When the (010) manganous carbonate surface (P2/c, #13) (14.3 Å thin film) is calculated with DFT (PBEsol) (remark: not the ground state), the ionisation energy is 5.09 eV. We ran r2SCAN meta-GGA on the (010) surface of BiNbO4 (C2/c) (16.8 Å film) and found that its ionisation energy is 7.58 eV. When the (112̄0) BaThSb₂ surface (R3̄m, #166) (9.2 Å thin film) is calculated with DFT (PBEsol), the ionisation energy is 3.65 eV. When a freestanding sheet of titanium(II) chloride (C2/m, #12) (2-layer) is calculated with EV93, the ionisation energy is 4.28 eV. When the (001) anticotunnite dilithium oxide surface (8.7 Å thin film) is calculated with r2SCAN meta-GGA, the ionisation energy is 3.90 eV. When the (112̄0) CdHg₃Se₂Te₂ surface (R3m, #160) (11.2 Å thin film) is calculated with HSE06 hybrid DFT, the ionisation energy is 5.55 eV. We ran r2SCAN+rVV10 on the (001) Ca₃CrN₃ surface (Cmcm, #63) (7.5 Å thin film) (remark: doubtful: the cells may be in different spin or electronic states, so their differences needn't come from the stated change) and found that its ionisation energy is 3.22 eV. We ran r2SCAN+D3(BJ) on a freestanding sheet of BiSbSe₃ (Pmn2₁, #31) (layer number N = 1) (remark: doubtful) and found that its ionisation energy is 5.42 eV.